Task: estimate the DFT-PBEsol result for N substituting for Te (next to 3 Mg and 1 Zn) in MgZnTe2 in P3m1 (1 in 18).
Answer: unit-cell parameter a 4.336 Å, unit cell dimension c 7.153 Å, average of the 4 shortest interatomic distances from the doping site 1.993 Å and ΔV_atom/V_atom -4.993 %

Task: estimate the DFT-PBEsol result for a substitutional Ag impurity at the Li site (Ag_Li) in Hg3Li in No. 194 (+1.2% (0001) epitaxial strain, dopant fraction 1/6).
Answer: unit-cell parameter a 6.318 Å, unit cell dimension c 4.716 Å, average of the 12 shortest interatomic distances from the doping site 3.071 Å and ΔV_atom/V_atom 0.123 %

Q: What does DFT-PBEsol give for Al substituting for Si (next to 2 Mo, 5 Si and 3 W) in WMoSi4 in P21/m (1 in 16)?
A: The unit-cell parameter a is 4.539 Å, the cell length b is 4.524 Å, the unit cell dimension c is 7.844 Å, the average of the 10 shortest interatomic distances from the doping site is 2.634 Å and the ΔV_atom/V_atom is 0.660 %.

Task: estimate the DFT-PBE result for a substitutional Ti impurity at the Nb site (Ti_Nb) in NbAs2 (niobium diarsenide) in No. 139 (with 11.1% titanium).
Answer: unit-cell parameter a 3.439 Å, unit cell dimension c 8.564 Å, average of the 10 shortest interatomic distances from the doping site 2.807 Å and ΔV_atom/V_atom -0.458 %

Q: What does DFT-PBEsol give for Al2YLaO6 in No. 121?
A: The unit-cell parameter a is 5.257 Å, the unit cell dimension c is 7.538 Å, the ρ is 6.021 g/cm³, the average nearest-neighbour interatomic distance is 1.993 Å and the mean Al–neighbor distance (6 nearest neighbors) is 1.894 Å.

Q: What does DFT-r2SCAN give for a substitutional Ir impurity at the Ru site (Ir_Ru) in Ru4LaP12 in No. 204 (1-in-8 replacement)?
A: The unit-cell parameter a is 8.083 Å, the average of the 6 shortest interatomic distances from the doping site is 2.384 Å and the ΔV_atom/V_atom is 0.126 %.

Q: What does DFT-PBE give for Mg8S7Se in No. 156?
A: The unit-cell parameter a is 4.056 Å and the unit cell dimension c is 26.40 Å.

Q: What does DFT-PBE give for Fe substituting for Al in Ta3AlC2 in P63/mmc (16.7% Fe)?
A: The unit-cell parameter a is 3.106 Å, the unit cell dimension c is 19.17 Å, the average of the 12 shortest interatomic distances from the doping site is 2.975 Å and the ΔV_atom/V_atom is -0.079 %.

Task: estimate the DFT-PBEsol result for Al6Ni2CoRu3 in No. 164.
Answer: unit-cell parameter a 4.123 Å and unit cell dimension c 10.08 Å

Task: estimate the DFT-PBE result for a substitutional Ge impurity at the Ga site (Ge_Ga) (site 1 of 3) in GaInN2 in No. 8 (1-in-9 replacement).
Answer: unit-cell parameter a 12.65 Å, cell length b 3.387 Å, unit cell dimension c 8.049 Å, average of the 4 shortest interatomic distances from the doping site 1.917 Å and ΔV_atom/V_atom 0.449 %

Q: What does DFT-PBEsol give for a substitutional Pt impurity at the Na site (Pt_Na) in NaHF2 (sodium acid fluoride) in No. 166 (1-in-8 replacement)?
A: The unit-cell parameter a is 3.535 Å, the unit cell dimension c is 13.76 Å, the average of the 6 shortest interatomic distances from the doping site is 2.461 Å and the ΔV_atom/V_atom is 1.911 %.

Task: estimate the DFT-PBEsol result for TaZrC2 in No. 123.
Answer: unit-cell parameter a 3.218 Å and unit cell dimension c 4.538 Å

Task: estimate the DFT-PBEsol result for a substitutional F impurity at the O site (F_O) in CdIn2O4 (cadmium indium oxide) in No. 141 (1-in-16 replacement).
Answer: unit-cell parameter a 6.547 Å, unit cell dimension c 9.273 Å, average of the 4 shortest interatomic distances from the doping site 2.370 Å and ΔV_atom/V_atom 1.826 %

Task: estimate the DFT-r2SCAN result for WTiC2 in No. 166.
Answer: unit-cell parameter a 3.058 Å and unit cell dimension c 15.09 Å

Q: What does DFT-PBE give for a substitutional N impurity at the O site (N_O) (site 4 of 5) in TiSiO4 (titanium orthosilicate) in No. 5 (1-in-24 replacement)?
A: The unit-cell parameter a is 9.374 Å, the cell length b is 5.313 Å, the unit cell dimension c is 9.294 Å, the average of the 2 shortest interatomic distances from the doping site is 1.698 Å and the ΔV_atom/V_atom is 2.086 %.

Q: What does DFT-PBE give for Se substituting for As (site 1 of 4) in In2AsSb in P4mm (1 in 8)?
A: The unit-cell parameter a is 5.853 Å, the unit cell dimension c is 12.88 Å, the avg. dopant–NN distance is 2.423 Å and the ΔV_atom/V_atom is 1.821 %.